First-principles data

Crystal	Symmetry	Case	Method	Result
Zn2Cu2Ca3P4	P-3m1, trigonal	point defect Zn_Ca^0 (next to 6 Cu and 6 P), 33-atom host supercell	HSE06	calculated energy gap between occupied and unoccupied states 0.357 eV
Cu2USr2S5 (010)	C2/m, monoclinic	3.9 Å thick	GGA-PBEsol	mean nearest-neighbour distance 2.357 angstrom; slab thickness d between the centres of the outermost atoms 4.517 angstrom; shortest interatomic distance 2.180 angstrom